DFT results

transition-state theory on HSE06-D3(BJ)//r²SCAN+rVV10 with a CCSD(T) cluster correction run on otherwise Cl-covered Si(001)-2×1 with rebonded SB steps, reaction CH3* + H* → CH4(g) (recombinative desorption) at two neighbouring rebonded atoms at a step's foot (Si-CH3 and Si-H), 4.73 nm² cell (remark: r2SCAN+rVV10 missed its lab check on barriers; a state with two lone dangling bonds may have a lower, spin-polarized form) finished: log10 of the rate constant in s⁻¹ at 400 °C = -10.8, log10 of the rate constant in s⁻¹ at 600 °C = -5.2, log10 of the rate constant in s⁻¹ at 800 °C = -1.8, log10 of the rate constant in s⁻¹ at 1000 °C = 0.6
r²SCAN run on titanium disilicide (Fddd, #70), self-supporting film (orientation (111), thickness 0.87 nm), 14-atomic-layer slab, Si termination on both sides, each truncated 0.28 Å above the underlying Si layer, current in the [1-10] direction at 300 K, axes chosen so that a < b < c (remark: not checked against measurements; partly reconstructed from the ideal cut) finished: G_ball/W (ΔEF = -0.2 eV) = 5.39 G₀/nm, G_ball/W (ΔEF = -0.1 eV) = 4.94 G₀/nm, G_ball/W (ΔEF = +0.1 eV) = 4.59 G₀/nm, G_ball/W (ΔEF = +0.2 eV) = 4.01 G₀/nm
LDA on r²SCAN+rVV10 geometries run on a free-standing (001) film of 6 cation layers cut from polar orthorhombic (Pca21) ZrO2, polar axis c, 1×2 cell, with 2 × (OH⁻ added on the positive face and H⁺ added on the negative face), doped with 1 Si for Zr per 53 Å² cell, dopants in the outermost cation layer at the polarization's negative face (remark: not checked against measurements; sensitive to the arrangement of H) finished: doping-induced change in the vacuum level difference (positive polar surface minus negative polar surface) = -0.96 eV
r²SCAN+rVV10 run on noncentrosymmetric orthorhombic Pca2₁ polymorph of Hf0.5Zr0.5O2, -1% biaxial strain relative to the polar phase's (001) plane, lowest-energy orientation for this phase, one Hf16Zr16O64 SQS cell finished: mean net Bader charge of Hf = 2.73 e, mean net Bader charge of Zr = 2.69 e, mean net Bader charge of O = -1.35 e
LDA run on polar orthorhombic (Pca21) HfO2 with Mg on 3.12% of the cation sites and compensating vacancies on 1.56% of the O sites, (001) film at -1% biaxial strain, one quasi-random Hf31MgO63 cell (remark: not checked against measurements) finished: lattice constant a = 5.122 Å, cell parameter b = 4.925 Å, c = 5.043 Å
a collision-limit estimate on r²SCAN-D4//PBE0-D3(BJ) run on gas-phase reaction Zn(nBu)Cl → ZnCl + nBu (remark: not checked against measurements) finished: maximum possible log10 k∞ at 200 °C, k∞ in s⁻¹ = -11.3, maximum possible log10 k∞ at 300 °C, k∞ in s⁻¹ = -6.1, maximum possible log10 k∞ at 400 °C, k∞ in s⁻¹ = -2.4
r²SCAN run on NiAl (Pm-3m), under a constant hydrostatic pressure of 4 GPa, in tension along [100], other stresses relaxed, stress and strain counted from the hydrostatic state finished: strain enthalpy at 15% tensile strain = 58.6 meV atom⁻¹, strain enthalpy at 17.5% tensile strain = 75.3 meV atom⁻¹, strain enthalpy at 20% tensile strain = 93.2 meV atom⁻¹, strain enthalpy at 22.5% tensile strain = 113.0 meV atom⁻¹, strain enthalpy at 25% tensile strain = 134.6 meV atom⁻¹, strain enthalpy at 27.5% tensile strain = 159.2 meV atom⁻¹
LDA run on Sr-doped monoclinic HfO2 (P21/c) with Sr on 3.12% of cation sites and charge-compensating vacancies on 1.56% of O sites, -2% biaxial strain relative to the polar phase's (111) plane, lowest-energy orientation for this phase, one Hf31SrO63 SQS cell (remark: not checked against measurements; the monoclinic phase is strongly distorted) finished: energy relative to the polar orthorhombic Pca2_1 film = 29.0 meV per formula unit
r²SCAN+rVV10 with spin–orbit coupling run on In substitutional at the W site of freestanding single-layer 2H-WSe2 (remark: such values missed their lab check) finished: (-1/-2) thermodynamic transition level above the valence band edge = 1.64 eV, (-1/-2) thermodynamic transition level below the conduction band edge = -0.23 eV, vacuum-aligned ε(-1/-2) = -3.45 eV
r²SCAN run on amorphous phase of In-Ga-Zn-O with 2:1:2 cation stoichiometry, Zn atom (bonded to 4 O; 3.75 Å from the defect) at an O vacancy (charge 0; the missing O was bonded to 1 In, 1 Ga and 1 Zn; nearest metals Zn at 1.7 Å, In at 1.8 Å, Ga at 2.4 Å, Zn at 2.9 Å and In at 3.2 Å) (remark: not checked against measurements; a learned potential made the glass; with the core hole its sign may differ) finished: ΔEB(Zn 1s, initial state) with respect to the pristine-film Zn average = 0.36 eV, initial-state Zn 1s core-level binding energy shift relative to the same atom in the defect-free structure = 0.24 eV
PBEsol (partly with r²SCAN force constants) + T-matrix and Boltzmann transport run on rutile SnO2 (P42/mnm), Na on Sn's site, charge -3, no free-carrier scattering, averaged over directions (remark: the same calculation in r2SCAN missed its lab check on dopants that give free carriers; the defect's scattering is probably a little low; the change in the bonds probably reaches beyond the atoms calculated) finished: κL at room temperature with 1 × 10¹⁷ defects/cm³ = 38.3 W/m-K, lattice component of the thermal conductivity at room temperature with 1 × 10¹⁸ defects per cm³ = 38.2 W/m-K, lattice thermal conductivity at room temperature for a defect concentration of 1 × 10¹⁹ cm⁻³ = 36.4 W/m-K, lattice heat conductivity for 1 × 10²⁰ defects per cubic centimetre at room temperature = 26.9 W/m-K, lattice thermal conductivity κL (300 K, 1e21 defects/cm³) = 12.3 W/m-K
ωB97M-V/SMD//B3LYP-D4 with no outer waters run on [PtCl3(OH)]2- (solvent: water), S = 0 state in square-planar geometry finished: minimum Pt–Cl Wiberg bond order = 0.43, highest platinum–chlorine Wiberg bond order = 0.45, Pt–OH Wiberg bond index = 0.45
HSE06 on r²SCAN+rVV10 geometries run on Mg-Nb co-doped h-BN-like GaN (8.33% Mg, 4.17% Nb of cation sites), constrained to be planar, zero stress, one Ga42Mg4Nb2N48 special quasirandom structure (SQS) (remark: this method missed its lab check) finished: calculated band-gap energy (counting any defect levels) = 2.65 eV
ωB97M-V//ωB97X-D3(BJ) run on gaseous MoBr5⁻, triplet, anion of: molybdenum pentabromide (remark: the singlet is spin-contaminated, so the true gap is probably about twice this) finished: ΔE_elec(singlet − triplet) = 0.36 eV
B3LYP-D4/C-PCM run on aqueous-phase HCl attack cleaving the Hf–N linkage of the Hf(OH)3-NHHf(OH)3 cluster representing an oxidized hafnium nitride surface, extra explicit H2O: 3, etchant: 1 mol/L, preassociated, pathway: metal binds incoming ligand first (remark: this method missed its lab check; the metal has fewer neighbors than in many solids, so may react far more easily than its film; the metal may hold too few waters; ωB97M-V's barriers on metals are below measured ones; forms with a further bridge, which can be much lower, were left out) finished: free energy rise between the two structures that determine the ωB97M-V barrier (25 °C) = 53.8 kJ/mol
PBEsol ΔSCF on r²SCAN+rVV10 geometries run on clean α-Al2O3(0001) surface, C atom (bonded to 3 H and C; one of 4 alike) of intact adsorbed Hf(NEtMe)4, surface coverage 0.73 nm⁻² (remark: its lab check passed, but had no case like this) finished: C 1s core ionization energy (relative to the vacuum level of the surface with no adsorbate, calibrated using one experimental peak) = 289.59 eV
HSE06+D3(BJ)//r²SCAN+rVV10 run on 2-atom Cu cluster on hydroxylated monoclinic HfO2(-111), with 2.3 terminal OH and 2.3 bridging OH per nm², most stable structure located, not reacted with the substrate (remark: the same calculation in r2SCAN+rVV10 missed its lab check) finished: average adatom–adatom binding energy per atom of the cluster, isolated-adatom reference (positive = attractive) = 1.01 eV, E_detach (one atom to an isolated adatom) = 2.03 eV, average energy per atom needed to remove all atoms of the cluster from the surface to vacuum as free atoms = 2.10 eV
B3LYP-D4/C-PCM with no outer waters run on aqueous [Ni(NO3)2(H2O)4] complex, octahedral, triplet, ligand bound by 2 O; ligand, in any protonation state: nitrate finished: Ni–ligand bond length (O donor) = 2.094 Å, r_min(Ni–O_water) = 2.074 Å, greatest nickel–oxygen bond length to an aqua ligand = 2.087 Å
r²SCAN+rVV10//rev-vdW-DF2 run on adsorbed SiFCH3 on the Si-terminated (011) facet of IrSi (axes chosen so that b < a < c) (remark: the same calculation in rev-vdW-DF2 missed its lab check) finished: reaction energy of formation from gaseous CH4, SiH4, HF and H2 = -2.82 eV
ωB97M-V//ωB97X-D3(BJ) run on the gas-phase dissociative ionization e⁻ + BH(NHMe)2 → BH(NHMe) + NHMe⁺ (rearranged) + 2 e⁻ (remark: not checked against measurements) finished: thermodynamic energy threshold E_thr at 0 K = 11.24 eV
RPBE run on NiB (Cmcm) finished: a = 2.974 Å, cell parameter along the b axis = 7.411 Å, lattice constant c = 3.0002 Å [measured: a = 2.93 Å (oC8, on the paper's own axes)]
r²SCAN run on copper (Fm-3m, #225), self-supporting film (orientation (111), thickness 1.86 nm), 9-atomic-layer slab, ordered F adsorption on the top side at a coverage of 9 × 10¹⁴ atoms/cm² finished: Fermi-level DOS normalized per conductor atom = 0.292 states/(eV atom)
PBEsol ΔSCF on r²SCAN+rVV10 geometries run on bare Rh(111), C atom (bonded to 3 H, and to Rh of the surface) of intact adsorbed AlMe2Cl, coverage 1.01 per nm² (remark: its lab check passed, but had no case like this; partly dissociated, with a bond stretched by over 18%; at best metastable, as a reacted form is lower) finished: C 1s core-level binding energy relative to EF (calibrated against one experimental peak) = 283.61 eV
r²SCAN+rVV10//rev-vdW-DF2 run on *Al(C2H5)3 + *CuI → *Al(C2H5)3I + *Cu on Al-terminated θ-phase CuAl2(001) (remark: this method puts whole depositions too far uphill; the surface itself rearranges) finished: energy change of the surface reaction, each species adsorbed on its own = 0.32 eV
PBEsol ΔSCF on HSE06 geometries run on a-HfO2 on a-InGa3Zn2O8, Ga atom (bonded to 4 O at 1.83 to 1.95 Å; 2.5 Å from the defect's centre; 5.1 Å into the amorphous InGa3Zn2O8 from the interface) at an O vacancy (charge 0; 4.1 Å into the amorphous InGa3Zn2O8 from the interface) in a stack (remark: atoms' shifts narrowly missed their lab check; one small model of the interface; includes a wider rearrangement of the stack) finished: core-level shift (CLS) of Ga 2p from its mean binding energy inside the pristine (defect-free) amorphous InGa3Zn2O8 = 0.24 eV, Ga 2p initial-state shift with respect to the average binding energy in the interior of the amorphous InGa3Zn2O8 without the defect = 0.41 eV, Ga 2p CLS, screening part (ref. mean line inside defect-free a-InGa3Zn2O8) = -0.17 eV
r²SCAN+rVV10 run on borophosphosilicate glass with three B and two P to 14 Si (modelled as Si28B6P4O75), reaction P-O + H2 → P-H + H-O of one molecule with one P-O bond, at one 1.56 Å bond picked as typical, with the attacked P bonded to 4 O, and the leaving O to 1 P and 1 Si at an angle of 147° to the bond (remark: this method missed its lab check on reaction energies; the glass is a bond-switching model) finished: net reaction energy E_rxn (reference: molecule in vacuum and empty glass matrix, negative values favorable) = 0.18 eV
B3LYP-D4/C-PCM run on third transition state in the aqueous cleavage of the Si-H bond of Si(AsH2)(SiH3)(OH)-H (a cluster model of silicon with arsenic) by F⁻, 3 further explicit waters, etchant at 1 mol/L, associative path; at this point: H transfer finished: distance between the central Si and the leaving H = 3.313 Å, unsigned wavenumber of the imaginary mode = 1046 cm^-1
ωB97M-V/SMD//B3LYP-D4 with no outer waters run on the aqueous equilibrium [Ni(H2O)6]²⁺ + C9H6NO⁻ ⇌ [Ni(C9H6NO)(H2O)4]⁺ + 2 H2O, ligand, in any protonation state: 8-hydroxyquinolinate (remark: this method missed its lab check; the method's mean absolute error on like measurements is 8.1 log units) finished: log₁₀ K_bind (25 °C) = 18.4, standard free energy of reaction (ΔG°_r, 25 °C) = -104.9 kJ/mol
r²SCAN+rVV10 run on bare Mo(110), surface Mo atom (bonded to 2 H and 10 Mo; level with the adsorbate-free surface's top heavy atom; one of 2 alike) beside reacted H2 (split into 2 × H (on Mo)), coverage 0.89 per nm² (remark: other products may be lower) finished: shortest Mo–H bond length = 1.95 Å, longest Mo–H bond length = 2.07 Å, minimum bond distance r_min(Mo–Mo) = 2.69 Å, longest Mo-Mo bond distance = 3.16 Å
HSE06 + Boltzmann transport with a constant mean free path run on Ni4CaB (P6/mmm, #191), r²SCAN geometry (remark: the same calculation in r2SCAN missed its lab check) finished: nH(295 K) from the magnitude of the mean Hall coefficient = 6.50 ×10²² cm⁻³, Hall mobility μH at 295 K per nanometer of mean free path = 0.536 cm²/Vs
LDA run on Y-substituted rutile TiO2 (8-f.u. supercell, 2 Y_Ti, 1 oxygen vacancy), lowest arrangement found, (110) film clamped to the lattice of SnO2, space group Imm2 (remark: not checked against measurements; for one orientation of the dopants) finished: energy cost of straining the stress-free cell = 33.8 meV per formula unit, mean in-plane stress (positive for tension) = 7.5 GPa, basal-parameter misfit strain imposed on the film plane (+ tensile, − compressive) = 0.61 %, in-plane strain εc imposed through lattice constant c (tensile > 0) = 2.96 %
r²SCAN run on Ta at the (11-23)[1-100] symmetric tilt grain boundary of hcp Ru, solute on the Ru site 2.6 Å away from the interface plane, boundary area of 0.83 nm² per solute atom (remark: this method missed its lab check) finished: ΔE_seg (bulk Ru substitutional reference, negative = exothermic segregation) = -0.11 eV